## SrLaPt2Zn2 (No. 164)
LDA results
remark: doubtful
density of electronic states g(E) within roughly 0.2 eV on either side of the Fermi level: 0.555 states/eV per atom

## Nb3Mo5 (P-4m2)
LDA results
density of electronic states g(E) within roughly 0.2 eV on either side of the Fermi level: 0.559 states/eV per atom

## HfZrAg2Cu2Al2 (No. 115), cell parameters taken from HfZrPd2Cu2Al2
r2SCAN+SOC results
density of electronic states g(E) within roughly 0.2 eV on either side of the Fermi level: 0.313 states/eV per atom

## BaSi2 (No. 191), -3% (11-20) biaxial strain
r2SCAN results
density of electronic states g(E) within roughly 0.2 eV on either side of the Fermi level: 0.537 states/eV per atom
Fermi velocity averaged over the Fermi surface: 5.778 10⁵ m/s
average in-plane normal stress (+ tensile, − compressive): -3.500 GPa

## TaVW2 (No. 10), cell parameters taken from TaNbW2
HSE06 results
density of electronic states g(E) within roughly 0.2 eV on either side of the Fermi level: 0.841 states/eV per atom
Fermi velocity averaged over the Fermi surface: 4.705 10⁵ m/s

## Ca2ZnNSb (No. 123)
r2SCAN results
density of electronic states g(E) within roughly 0.2 eV on either side of the Fermi level: 0.092 states/eV per atom

## LaGa2Sb (P4/mmm)
HSE06 results
density of electronic states g(E) within roughly 0.2 eV on either side of the Fermi level: 0.324 states/eV per atom

## HfZrPt2Ga4 (Amm2), at 4 GPa
r2SCAN+rVV10 results
density of electronic states g(E) within roughly 0.2 eV on either side of the Fermi level: 0.330 states/eV per atom

## ZrCu2Cd (No. 225)
WC results
density of electronic states g(E) within roughly 0.2 eV on either side of the Fermi level: 0.367 states/eV per atom
Fermi velocity averaged over the Fermi surface: 5.423 10⁵ m/s

## Mn5W (No. 12)
r2SCAN results
remark: doubtful: the cells may be in different spin or electronic states, so their differences needn't come from the stated change
density of electronic states g(E) within roughly 0.2 eV on either side of the Fermi level: 0.865 states/eV per atom
spin polarization around the Fermi energy: 28.74 %
maximum atom-resolved spin moment: 2.603 μ_B

## Mo2PtB2 (Immm)
r2SCAN results
density of electronic states g(E) within roughly 0.2 eV on either side of the Fermi level: 0.409 states/eV per atom
polarization-averaged intraband plasma energy: 4.132 eV
bulk resistivity × MFP, directional mean: 12.61 10⁻¹⁶ Ω m²

## Nb3W2Mo2 (No. 166)
HSE06 results
density of electronic states g(E) within roughly 0.2 eV on either side of the Fermi level: 0.433 states/eV per atom

## Sc2WB6 (No. 191)
HSE06 results
density of electronic states g(E) within roughly 0.2 eV on either side of the Fermi level: 0.096 states/eV per atom

## TaPd3 (No. 139), cell parameters taken from TaNi3
N12 results
density of electronic states g(E) within roughly 0.2 eV on either side of the Fermi level: 0.302 states/eV per atom
Fermi velocity averaged over the Fermi surface: 6.082 10⁵ m/s

## TaRhCu4 (No. 216)
BLYP results
density of electronic states g(E) within roughly 0.2 eV on either side of the Fermi level: 0.343 states/eV per atom

## isoferroplatinum (FePt3)
r2SCAN results
remark: not the ground state
density of electronic states g(E) within roughly 0.2 eV on either side of the Fermi level: 0.718 states/eV per atom
Fermi velocity averaged over the Fermi surface: 4.292 10⁵ m/s
spin polarization around the Fermi energy: -24.30 %
maximum atom-resolved spin moment: 3.575 μ_B
observed: ordered moment 3.3 μB (Cu3Au type, for Fe, 0 K, saturation moment)

## Sc3O (No. 182)
optB86b-vdW results
density of electronic states g(E) within roughly 0.2 eV on either side of the Fermi level: 1.431 states/eV per atom

## ZrAuIn2 (No. 123)
SCAN results
density of electronic states g(E) within roughly 0.2 eV on either side of the Fermi level: 0.390 states/eV per atom
Fermi velocity averaged over the Fermi surface: 6.324 10⁵ m/s

## MgYPtGe2 (No. 119)
PBEsol results
density of electronic states g(E) within roughly 0.2 eV on either side of the Fermi level: 0.196 states/eV per atom
isotropic shear modulus μ (Hill approximation): 55.27 GPa
Hill-averaged Young's modulus: 141.5 GPa
c11: 163.5 GPa
c12: 74.51 GPa
c13: 75.90 GPa

## SrGa2Al4 (No. 65)
PBEsol results
density of electronic states g(E) within roughly 0.2 eV on either side of the Fermi level: 0.454 states/eV per atom
isotropic shear modulus μ (Hill approximation): 17.33 GPa
Hill-averaged Young's modulus: 47.44 GPa
VRH Poisson's ratio: 0.369
polycrystalline longitudinal elastic wave velocity v_l: 4.524 km/s
transverse sound velocity v_t of the polycrystalline aggregate: 2.063 km/s

## NiPtCu8 (No. 10)
PBEsol+SOC results
density of electronic states g(E) within roughly 0.2 eV on either side of the Fermi level: 0.409 states/eV per atom

## Ta2MoWC3 (R3m)
HISS+SOC results
density of electronic states g(E) within roughly 0.2 eV on either side of the Fermi level: 0.390 states/eV per atom

## V2AlC MAX phase (P63/mmc), -1% biaxial strain in the (11-20) plane
HSE06 results
density of electronic states g(E) within roughly 0.2 eV on either side of the Fermi level: 0.408 states/eV per atom
elastic strain energy: 3.135 meV per atom
average in-plane normal stress (+ tensile, − compressive): -4.271 GPa

## ordered Zr0.5Ti0.5Te2 (No. 12), +2.4% axial strain along [100] at fixed cross-section
mBEEF results
density of electronic states g(E) within roughly 0.2 eV on either side of the Fermi level: 0.310 states/eV per atom

## CsRb3K2As2 (P3m1), -1% uniaxial strain along [0001]
LDA results
density of electronic states g(E) within roughly 0.2 eV on either side of the Fermi level: 0.617 states/eV per atom

## Pt2AgAu5 (No. 139)
PBEsol results
density of electronic states g(E) within roughly 0.2 eV on either side of the Fermi level: 0.439 states/eV per atom

## Y4Pt3Pd (P4/mmm)
HISS results
density of electronic states g(E) within roughly 0.2 eV on either side of the Fermi level: 0.458 states/eV per atom

## WTi5 (R32)
HSE06 results
density of electronic states g(E) within roughly 0.2 eV on either side of the Fermi level: 0.956 states/eV per atom

## YHfGe (No. 129)
WC results
density of electronic states g(E) within roughly 0.2 eV on either side of the Fermi level: 0.809 states/eV per atom

## ordered Ba2Zn0.5Cd0.5 (No. 65)
rev-vdW-DF2 results
density of electronic states g(E) within roughly 0.2 eV on either side of the Fermi level: 1.022 states/eV per atom
isotropic shear modulus μ (Hill approximation): 10.49 GPa
Hill-averaged Young's modulus: 25.60 GPa
VRH Poisson's ratio: 0.221
polycrystalline longitudinal elastic wave velocity v_l: 2.553 km/s
transverse sound velocity v_t of the polycrystalline aggregate: 1.528 km/s

## RhPb2 (No. 225)
HSE06 results
density of electronic states g(E) within roughly 0.2 eV on either side of the Fermi level: 0.401 states/eV per atom
Fermi velocity averaged over the Fermi surface: 9.305 10⁵ m/s

## Pt7Cu (No. 225)
HSE06 results
density of electronic states g(E) within roughly 0.2 eV on either side of the Fermi level: 0.781 states/eV per atom